Simulation summary

When a surface Ti atom (bonded to 5 N, and to Si of the adsorbate; level with the adsorbate-free surface's top heavy atom) beside the adsorbed product of the step SiMe2(NMe2)2 → SiMe2(NMe2)* + NMe2* on clean (100) surface of TiN (at a coverage of 0.86/nm²) is calculated with r2SCAN on r2SCAN+rVV10 geometries (remark: the product may have lower forms), the ground-state QTAIM charge of Ti is 1.79 e and the final-state partial charge on Ti from Bader analysis, including the charge of the core hole is 1.40 e.